V_O + S near the interface of amorphous Al2O3 on beta-Ga2O3(-201), 1.1 Å into the amorphous Al2O3 from interface 1 by HISS (remark: one site in one model; the passivant doesn't stay bonded at the defect; includes a wider rearrangement of the stack; the same calculation in HSE06 missed its lab check) → E(+4/+2) − E_V(β-Ga2O3) 2.53 eV
interstitial H near the β-Ga2O3(-201)/a-SiO2 interface, 1.6 Å into the amorphous SiO2 from interface 2, bonded to 1 O at charge +1, bonded to 1 Ga at charge -1 by HISS (remark: one site in one model; a metastable level in HSE06; the H stays a proton, with its electrons on the stack's own atoms; the same calculation in HSE06 missed its lab check) → E(0/-1) − E_V(β-Ga2O3) 2.59 eV